{"formula": "MgSnP₂O₈", "sg": "C2/m", "xc": "DFT-r2SCAN", "electron mass (along b) [m_e]": 0.48, "electron mass (along [10−1]) [m_e]": 0.65, "electron mass (at 10° from [101]) [m_e]": 0.69}
{"formula": "C20H20F4N8O10", "sg": "P-1", "xc": "r2SCAN+rVV10", "electron mass (at 4° from c) [m_e]": 2.3, "electron mass (at 10° from the normal to the ac plane) [m_e]": 10, "electron mass (at 12° from a) [m_e]": 21}
{"formula": "InTe", "sg": "P6̄m2", "xc": "r2SCAN+rVV10", "electron mass (in the ab plane) [m_e]": 0.25, "electron mass (along c) [m_e]": 0.34, "lab value": "InTe (tetragonal, I4/mcm): electron mass = 0.09 m_e"}
{"formula": "C₁₂H₂₁NO₄", "sg": "P1", "xc": "r2SCAN+rVV10", "electron mass (along a) [m_e]": 15}
{"formula": "C₆H₉NO₅S", "sg": "P2₁", "xc": "r2SCAN+rVV10", "electron mass (along b) [m_e]": 1.2, "electron mass (at 8° from a) [m_e]": 22, "electron mass (at 8° from the normal to the ab plane) [m_e]": 37}
{"formula": "WNbSr₂N₅", "sg": "Cmc2₁", "xc": "DFT-r2SCAN", "electron mass (along a) [m_e]": 1.1, "electron mass (along c) [m_e]": 2.2, "electron mass (along b) [m_e]": 3.8}
{"formula": "La₂Te₄O₁₁", "sg": "C2/c", "xc": "DFT-r2SCAN", "electron mass (at 14° from c) [m_e]": 1.2, "electron mass (along b) [m_e]": 3.9, "electron mass (at 14° from the normal to the bc plane) [m_e]": 4.5}
{"formula": "MnP₂O₈", "sg": "C2/c", "xc": "r2SCAN+U", "electron mass (along a) [m_e]": 3.6, "electron mass (along b) [m_e]": 5.7}
{"formula": "Sc₄Y₂Se₉", "sg": "P3̄c1", "xc": "r2SCAN+rVV10", "electron mass (in the ab plane) [m_e]": 1.8, "electron mass (along c) [m_e]": 3.2}
{"formula": "Ba2ScCl7", "sg": "P21", "xc": "r2SCAN+rVV10", "electron mass (along a) [m_e]": 1.9, "electron mass (along b) [m_e]": 6.3}
{"formula": "CaZnTe₂O₆", "sg": "C2/c", "xc": "r2SCAN+rVV10", "electron mass (at 8° from the normal to the ab plane) [m_e]": 1.8, "electron mass (along b) [m_e]": 3.3, "electron mass (at 8° from a) [m_e]": 4.8}
{"formula": "MnCa₃Br₈", "sg": "R3̄m", "xc": "r2SCAN+U+rVV10", "electron mass (in the ab plane) [m_e]": 0.59, "electron mass (along c) [m_e]": 1.7}
{"formula": "LiBBr4", "sg": "P-42c", "xc": "r2SCAN+rVV10", "electron mass (in the ab plane) [m_e]": 1.9, "electron mass (along c) [m_e]": 0.74}
{"formula": "C₁₆H₁₅NO₃S", "sg": "P1̄", "xc": "r2SCAN+rVV10", "electron mass (at 6° from a) [m_e]": 9.3, "electron mass (at 13° from [01−1]) [m_e]": 30}
{"formula": "TiLa₃O₆", "sg": "Cmc2₁", "xc": "r2SCAN+U", "electron mass (along a) [m_e]": 1.2, "electron mass (along b) [m_e]": 2.4, "electron mass (along c) [m_e]": 3.9}
{"formula": "CuFe₂P₃O₁₂", "sg": "R3̄c", "xc": "r2SCAN+U", "electron mass (in the ab plane) [m_e]": 6.0, "electron mass (along c) [m_e]": 3.0}
{"formula": "FeMgGe₂O₆", "sg": "C2/c", "xc": "r2SCAN+U", "electron mass (at 9° from c) [m_e]": 0.35, "electron mass (across that direction) [m_e]": 0.40}
{"formula": "LaSbTe", "sg": "Pnma", "xc": "r2SCAN+rVV10", "electron mass (along a) [m_e]": 0.37, "electron mass (along b) [m_e]": 0.62, "electron mass (along c) [m_e]": 0.76}
{"formula": "InMgNaBr₆", "sg": "P3̄1c", "xc": "r2SCAN+rVV10", "electron mass (in the ab plane) [m_e]": 0.56, "electron mass (along c) [m_e]": 0.74}
{"formula": "Mn₈O₂₁", "sg": "P1̄", "xc": "r2SCAN+U", "electron mass (at 3° from a) [m_e]": 31}
{"formula": "C₆H₁₄MgN₈O₁₄", "sg": "P1̄", "xc": "r2SCAN+rVV10", "electron mass (at 10° from a) [m_e]": 2.9, "electron mass (at 14° from the normal to the ac plane) [m_e]": 6.7, "electron mass (at 21° from c) [m_e]": 13}
{"formula": "OsSrO₅", "sg": "Cc", "xc": "DFT-r2SCAN", "electron mass (at 17° from the normal to the bc plane) [m_e]": 1.4, "electron mass (along b) [m_e]": 3.2, "electron mass (at 17° from c) [m_e]": 5.4}
{"formula": "SnCd₂K₄Ge", "sg": "Amm2", "xc": "DFT-r2SCAN", "electron mass (along a) [m_e]": 0.28, "electron mass (along b) [m_e]": 0.66, "electron mass (along c) [m_e]": 1.8}
{"formula": "BiNa₂CsBr₆", "sg": "R3", "xc": "r2SCAN+rVV10", "electron mass (in the ab plane) [m_e]": 2.4, "electron mass (along c) [m_e]": 14}
{"formula": "IrBi₂LiO₆", "sg": "P2₁/c", "xc": "DFT-r2SCAN", "electron mass (along b) [m_e]": 1.9, "electron mass (at 11° from the normal to the ab plane) [m_e]": 3.6, "electron mass (at 11° from a) [m_e]": 7.5}
{"formula": "Cr₂CsCl₆", "sg": "P3̄1m", "xc": "r2SCAN+U+rVV10", "electron mass (in the ab plane) [m_e]": 9.2, "electron mass (along c) [m_e]": 42}
{"formula": "P₂O₃F₄", "sg": "Pcca", "xc": "r2SCAN+rVV10", "electron mass (along a) [m_e]": 0.61, "electron mass (along c) [m_e]": 0.62, "electron mass (along b) [m_e]": 0.65}
{"formula": "ScLiGeSe₃", "sg": "P2₁/m", "xc": "r2SCAN+rVV10", "electron mass (along b) [m_e]": 0.33, "electron mass (at 25° from a) [m_e]": 3.2, "electron mass (at 3° from [101]) [m_e]": 29}
{"formula": "MgAgLaTe₃", "sg": "P2₁/m", "xc": "r2SCAN+rVV10", "electron mass (along a) [m_e]": 0.20, "electron mass (along b) [m_e]": 0.44, "electron mass (normal to the ab plane) [m_e]": 2.2}
{"formula": "YSbO₄", "sg": "I4₁/a", "xc": "DFT-r2SCAN", "electron mass (in the ab plane) [m_e]": 0.43, "electron mass (along c) [m_e]": 0.49}
{"formula": "V₂U₂Cs₄O₁₃", "sg": "Pmmn", "xc": "DFT-r2SCAN", "electron mass (along a) [m_e]": 28}
{"formula": "Na3LiNiRuO6", "sg": "C2", "xc": "r2SCAN+U", "electron mass (along b) [m_e]": 11, "electron mass (at 9° from the normal to the ab plane) [m_e]": 14}